First-principles data

At the r2SCAN meta-GGA level, Ba3Zn3N4 [P-1] shows an average volume per atom of 21 A^3/atom.
At the r2SCAN+rVV10 level, La2FeS4 [I-4m2, No. 119] shows an average volume per atom of 24 A^3/atom.
According to r2SCAN+rVV10, Cs7KTl4Mn4Br12Cl12 [Cm, No. 8] has an average volume per atom of 32 A^3/atom.
According to HSEsol, BaSrHfTiO6 [F-43m, No. 216] has an average volume per atom of 13 A^3/atom.